lutetium zinc scandium telluride LuZnScTe4 (C2/m) by r²SCAN+rVV10 -> magnetic moment 0.00 μB per atom
lithium beryllium nitride Li5Be4N3 (R-3m) by r2SCAN meta-GGA -> magnetic moment 0.00 μB per atom
manganese iron boride Mn2Fe2B (Pbcm) by r2SCAN meta-GGA (remark: the magnetic order is undecided) -> magnetic moment 0.00 μB per atom
lithium barium cadmium sulfide Li2Ba6Cd2S9 (P3m1) by GGA-PBEsol -> magnetic moment 0.00 μB per atom
copper oxide Cu3O4 (Cmmm) by r²SCAN+rVV10 -> magnetic moment 0.14 μB per atom
Mn4Si3C (P-43m) by r2SCAN meta-GGA -> magnetic moment 1.42 μB per atom
kagome Bi5Ti3Cs by r²SCAN+rVV10 -> magnetic moment 0.00 μB per atom
Th3NbInSn4 intermetallic (Cmcm) by GGA-PBEsol -> magnetic moment 0.00 μB per atom
uranium cobalt antimonide U3Co3Sb4 (I-43d) by r2SCAN meta-GGA -> magnetic moment 0.30 μB per atom
Chevrel-phase Mo6LiSe8 by GGA-PBEsol -> magnetic moment 0.00 μB per atom
β-GaS (P63/mmc) by r²SCAN+rVV10 -> magnetic moment 0.00 μB per atom
Mn4KAsSe3 (Cmcm) by r2SCAN meta-GGA -> magnetic moment 0.00 μB per atom